Calculations on a (110) slab of orthorhombic ordered PbTe₀.₅Se₀.₅ in Pmc2₁ (12.9 Å thick) with DFT (PBEsol) yield an ionization energy of 4.56 eV.